1. Hf<sub>6</sub>AlN in R-3: r²SCAN ε′(633 nm) 0.22, ε″(633 nm) 20